First-principles data

* amorphous ZrSiO4, one H2O molecule, at one cell's lowest site, centred 1.96 Å from the nearest atom of the undisturbed glass, closest contact H to O 1.60 Å, at rest: r2SCAN+rVV10 (remark: a learned potential made the glass; bonds of the glass change; for the intact gas, which may also react with the glass) highest harmonic frequency of the guest (host atoms fixed) 3480 cm-1, rigid-host harmonic frequency ω of guest mode 2 (in descending order of frequency) 2970 cm-1, 3rd largest harmonic wavenumber of the guest species with the host immobilized 1600 cm-1, harmonic wavenumber ν̃ of the 4th highest guest mode in a rigid glass matrix 1030 cm-1, harmonic wavenumber ν̃ of the 5th highest guest mode in a rigid glass matrix 840 cm-1, harmonic wavenumber ν̃ of the 6th highest guest mode in a rigid glass matrix 670 cm-1
* theta-aluminium oxide, H_i-V_Al, charge 0, spin 1, on the Al site with 4 O at a mean 1.77 Å, about C1 symmetry, nucleus: Al with 4 O at 1.75 to 1.80 Å, 3.4 Å from the atom with the most spin: DFT-HSE06 ²⁷Al C_Q -8.04 MHz, quadrupolar asymmetry parameter η_Q 0.31, Voronoi spin population of the atom -0.003 electrons, local s-channel spin population (PAW-sphere projection) -0.002 electrons, spin-up minus spin-down p occupation in the atom's PAW sphere -0.003 electrons, d-projected spin magnetization within the atom's PAW sphere 0.001 electrons
* Sn at the Σ19 symmetric tilt GB with boundary plane (116) and tilt axis [1-10] in bcc Mo, substitutional at Mo site, 1.63 solute atoms/nm²: DFT-r2SCAN smallest distance between an tin atom and any molybdenum atom 2.74 angstrom, net Bader charge of the Sn solute atom -0.12 e, normal expansion relative to the clean grain boundary 0.05 angstrom
* Si4O5N2 on Si(001), O atom (bonded to 2 Si at 1.65 to 1.67 Å with an angle of 170°; 1.4 Å from the defect's centre; 2.5 Å into the amorphous Si4O5N2 from the interface) at an O vacancy with added F (charge 0; spin moment 1 μB; 2.1 Å into the amorphous Si4O5N2 from the interface) in a stack: r2SCAN ΔSCF on HSE06 geometries (remark: atoms' shifts narrowly missed their lab check; one small model of the interface; the mean of any spin-split line) change in the same atom's O 1s binding energy on introducing the defect 0.16 eV
* vitreous GeS2, reaction Ge-S + H2S → Ge-SH + H-S of one molecule with one Ge-S bond, one scissile bond of 2.14 Å selected for a low-lying transition state, with 3 S around the target Ge and 2 Ge around the leaving S, whose other bond is at 100° to it: r2SCAN+rVV10 (remark: this method missed its lab check on reaction energies; a learned potential made the glass; the attacked bond doesn't fully break) energy of reaction from the separated gas molecule and glass, negative when energetically favored -0.91 eV
* single Hf atom adsorbed at the B step edge (triangular microfacet) of Pt(111): transition-state theory on PBEsol (remark: the same calculation in r2SCAN+rVV10 missed its lab check on barriers; the adatom is metastable, as it's lower once it enters or rearranges the surface; the prefactor is assumed, and may be tenfold off) interlayer mass-transport rate per path, exchange mechanism, downward, at 25 °C 1.1e+11 s⁻¹
* TS4 for the aqueous cleavage of the Si-N bond in the SiF3-NHCH3 cluster model of SiCN by HF, 3 further explicit waters, etchant at 1 mol/L, associative path; at this point: Si-N breaks and 3 H transfers: B3LYP-D4/C-PCM internuclear distance of the scissile Si–N bond to the leaving group 2.816 angstrom, absolute value of the imaginary frequency 157 cm-1
* loss of one H from AlH2(N(CH3)3)* to form AlH(N(CH3)3)* and H* on Al-terminated Ni2Al3(10-11): RPBE//rev-vdW-DF2 (remark: this method puts whole depositions too far uphill) reaction energy for separately adsorbed reactants and products -0.23 eV
* excess Rh atom in non-crystalline Al2SiO5, total charge +3, E_F halfway between the band edges, sample mean over cells with the metal at each cell's lowest-energy site: r2SCAN+rVV10 on r2SCAN geometries (remark: not checked against measurements; a learned potential made the glass) dissolution energy relative to bulk Rh 5.85 eV, solution energy relative to a free Rh atom 0.06 eV
* aluminum nitride (AlN), N_i-Si_Al, charge +1, spin 1/2, about Cs symmetry, nucleus: Al with 4 N at 1.87 to 1.89 Å, 4.21 Å from the atom with the most spin, mean of 2 alike: DFT-HSE06 (remark: the sign means little, as η is near 1) ²⁷Al C_Q 1.03 MHz, quadrupolar asymmetry parameter η_Q 0.93
* pristine Cu(111) surface, reaction Cl* + SiH3* → SiH3Cl (ligand's removal by a reducing agent's fragment; following SiH3Cl → SiH3* + Cl*; the grafted Si is bonded to three Cu of the surface), 0.88 nm² simulation cell: r2SCAN+rVV10 ν_i(TS), lower bound 210 cm-1
* iridium (Ir) (Fm-3m), Bi diffusion via vacancies, replacing iridium, with an iridium-site vacancy as its partner: PBEsol on r2SCAN geometries (remark: the same calculation in r2SCAN missed its lab check on differences between solutes) activation energy of diffusion with equilibrium vacancies 3.80 eV, extrinsic diffusion activation energy (fixed vacancy concentration) 1.96 eV
* GaN (P63mc) with Ti on 6.25% of the Ga sites (2.7×10²¹ cm⁻³), periodic array of neutral dopants, at the undoped r2SCAN lattice, site symmetry m, no spin-orbit coupling: TASK on r2SCAN geometries (remark: not checked against measurements; another form is close in energy, and other methods may prefer it; dopant states pin the Fermi level, so the carrier count is an estimate) titanium character of the conduction band edge 0.8 %, CBM spin splitting (minority − majority) 0.032 eV
* hydroxylated monoclinic HfO2(-111), with 2.3 terminal OH, 2.3 bridging OH and 2.3 H2O per nm², surface O atom (bonded to 2 H and Hf; donating an H bond to O; 0.2 Å below the adsorbate-free surface's top heavy atom) beside intact adsorbed MoO2Cl2, coverage 0.76 per nm²: HSE06 ΔSCF on r2SCAN+rVV10 geometries (remark: its lab check passed, but had no case like this; a bond of the surface opens) E_B(O 1s) (adsorbate-free surface E_vac = 0, calibrated to one experimental line) 538.45 eV, O 1s BE shift from the substrate signal 3.73 eV
* phosphorus substituting for cobalt at the Σ3 (112)[1-10] symmetric tilt grain boundary in fluorite CoSi2, solute at the Co site with the most free volume, 1 atom per 1.04 nm²: DFT-r2SCAN (remark: not checked against measurements) impurity segregation energy with respect to a substitutional lattice site in bulk CoSi2 (negative if bound) 0.61 eV
* gaseous SiCl2(NMe3), name: dichloro(trimethylamine)silicon: binary-encounter-Bethe (BEB) theory on G0W0 levels//ωB97X-D3(BJ) (remark: not checked against measurements) rate coefficient for ionization by electron impact (Maxwell–Boltzmann distribution, k_BT_e = 2 eV) 8.2e-16 m³/s, rate coefficient for ionization by electron impact (Maxwell–Boltzmann distribution, k_BT_e = 3 eV) 5.7e-15 m³/s, rate coefficient for ionization by electron impact (Maxwell–Boltzmann distribution, k_BT_e = 5 eV) 3.4e-14 m³/s, rate coefficient for ionization by electron impact (Maxwell–Boltzmann distribution, k_BT_e = 10 eV) 1.6e-13 m³/s
* cleavage of Hf-O in Hf(OH)3-OY(OH)2(H2O) (cluster model for doped/mixed HfO2) by HF, in water, 3 additional explicit waters, etchant concentration 1 mol/L, via initial coordination of the entering group to the metal: ωB97M-V/SMD//B3LYP-D4 (remark: this method missed its lab check; the change with temperature is unreliable; a structure keeps a stray imaginary mode; the metal has fewer neighbors than in many solids, so may react far more easily than its film; the metal may hold too few waters; ωB97M-V's barriers on metals are below measured ones; forms with a further bridge, which can be much lower, were left out) largest free energy barrier at 80 °C measured from the reactants or any preceding minimum 57.1 kJ mol⁻¹, log10 k (Eyring, per bond, k in s⁻¹, 80 °C, 1 M etchant) 4.4
* substitutional phosphorus on an zirconium site in a-Cu50Zr50, sample mean, one value per site: DFT-r2SCAN (remark: not checked against measurements; a learned potential made the glass; only 1 site gave a value) E_sub (vs. bulk P and bulk Zr) -0.65 eV
* aqueous conversion of [Ba(C3H3O4)(H2O)8]⁺ (capped square antiprismatic, singlet, ligand bound by 1 carboxyl O, protonated at carboxyl O) to [Ba(C3H3O4)(H2O)6]⁺ (dodecahedral, singlet, ligand bound by 2 carboxyl O, protonated at carboxyl O), balanced by liquid water; ligand, in any protonation state: malonate: PBE0-D3(BJ)/SMD//B3LYP-D4 with no outer waters (remark: not checked against measurements) standard Gibbs energy change (ΔG°, 25 °C) -16.2 kJ mol⁻¹
* gas-phase reaction Pt(CH3)2(CO)2 + HBr → Pt(CH3)Br(CO)2 + CH4: CCSD(T)//ωB97X-D3(BJ) (remark: the same calculation in ωB97M-V missed its lab check on transition metals' reaction enthalpies) 298 K reaction enthalpy -118.1 kJ mol⁻¹
* Sn at the Mo(110)/Ti(0001) coincidence interface, replacing the most compressed Mo, coverage one solute atom per 1.05 nm², 15:14 matching of surface cells, rotation 0.4°, Ti strain 1.4% and -0.6%: DFT-r2SCAN (remark: not checked against measurements; an idealized interface, with no sites tried inside the Ti; the partner has distorted; a lower, rearranged form isn't counted) E_seg relative to a substitutional site in bulk Mo (negative if bound) 0.20 eV
* bare monoclinic ZrO2(-111), ordered monolayer of C6H6O (R-OH → RO* + H*, R = phenyl, H* on a surface anion), 2.25 molecules per nm², 1 per cell: r2SCAN+rVV10 on rev-vdW-DF2 geometries (remark: this kind of calculation missed its lab check; such changes were mostly too negative) coating-induced vacuum level shift without band bending -0.48 eV
* the reaction SiHI3* → SiI3* + H* on Si-terminated HfSi(210) (axes b < c < a): RPBE//rev-vdW-DF2 (remark: it probably has a faster way to split; only an estimate, as no saddle converged; further bonds break past the saddle) apparent activation barrier, referenced to the gas-phase reactant -0.10 eV
* pristine MgO (100) facet, surface Mg atom (bonded to 5 O, and to F of the adsorbate; level with the adsorbate-free surface's top heavy atom) beside intact adsorbed hexafluoroacetylacetone (enol), coverage = 0.71/nm2: r2SCAN on r2SCAN+rVV10 geometries (remark: at best metastable, as a reacted form is lower; a bond of the surface opens) Bader atomic charge q(Mg) in the electronic ground state 1.68 e, Mg Bader charge (core-hole state, incl. hole charge) 2.28 e